Calculations on one Al adatom on Al(111) with substitutional Cu at x = 0.25 in the first atomic layer with transition-state theory on r2SCAN+rVV10 (remark: not checked against measurements; the added element's arrangement is assumed; the prefactor is assumed, and may be tenfold off) yield a k_ex per path, adatom ↔ surface atom (T = 25 °C) of 640000 s⁻¹, a k_ex per path, adatom ↔ surface atom (T = 100 °C) of 1.7e+07 s⁻¹, a k_ex per path, adatom ↔ surface atom (T = 250 °C) of 6.8e+08 s⁻¹ and a k_ex per path, adatom ↔ surface atom (T = 400 °C) of 5.3e+09 s⁻¹.
Calculations on a single adatom of W on Mo(110) with one quarter of its top-layer sites taken by Ru with transition-state theory on RPBE with r2SCAN+rVV10's prefactor (remark: not checked against measurements; the added element's arrangement is assumed; the prefactor is assumed, and may be tenfold off) yield a k_ex per path, adatom ↔ surface atom (T = 25 °C) of 7.4e-17 s⁻¹, a k_ex per path, adatom ↔ surface atom (T = 100 °C) of 3.9e-11 s⁻¹, a k_ex per path, adatom ↔ surface atom (T = 250 °C) of 0.00013 s⁻¹ and a k_ex per path, adatom ↔ surface atom (T = 400 °C) of 0.53 s⁻¹.